Computed values

reaction Rh(MeCp)(chd)* → Rh(chd)* + (MeCp)* on Rh(211) precovered with 7.9 O per nm², 1.78 nm² cell, chd: 1,3-cyclohexadiene
functional: harmonic transition-state theory on r2SCAN+rVV10//rev-vdW-DF2
remark: the same calculation in rev-vdW-DF2 missed its lab check on clean surfaces' barriers; the layer rearranges into a higher form than its reference, and a lower one may exist; an adsorbate's ring lies on the surface, and has nearly left its metal; the slab's lower magnetic state isn't used; may be too fast, as any rise to the separated fragments isn't counted
log10 of the forward rate constant in s⁻¹ (200 °C): 10.9
log10 of the forward rate constant in s⁻¹ (300 °C): 11.3
log10 of the forward rate constant in s⁻¹ (400 °C): 11.6

reaction Ru(CH3)Cp(CO)2* → Ru(CH2)Cp(CO)2* + H* on Ru(0001) precovered with 10.1 O per nm², slab cell with a surface area of 1.59 nm²
functional: harmonic transition-state theory on RPBE//rev-vdW-DF2
remark: may be too fast, as any rise to the separated fragments isn't counted; the reactant is unbound in this method, so this means little
log10 of the forward rate constant in s⁻¹ (200 °C): 11.8
log10 of the forward rate constant in s⁻¹ (300 °C): 12.4
log10 of the forward rate constant in s⁻¹ (400 °C): 12.8

surface reaction SiF(ads) → F(ads) + Si(ads) on Ir(100)
functional: harmonic transition-state theory on optB88-vdW//rev-vdW-DF2
remark: the same calculation in rev-vdW-DF2 missed its lab check on barriers
log10 of the forward rate constant in s⁻¹ (200 °C): -11.2
log10 of the forward rate constant in s⁻¹ (300 °C): -7.0
log10 of the forward rate constant in s⁻¹ (400 °C): -4.0
log10 of the backward rate constant in s⁻¹ (300 °C, per site at unit coverages): 7.7

loss of one H atom from adsorbed CH3C(CH3)NCCHN to the Co/Si-terminated CoSi2(110) surface, leaving CH3C(CH2)NCCHN* and H*
functional: harmonic transition-state theory on RPBE//rev-vdW-DF2
log10 of the forward rate constant in s⁻¹ (200 °C): -0.9
log10 of the forward rate constant in s⁻¹ (300 °C): 1.3
log10 of the forward rate constant in s⁻¹ (400 °C): 2.9
log10 of the backward rate constant in s⁻¹ (300 °C, per site at unit coverages): 6.5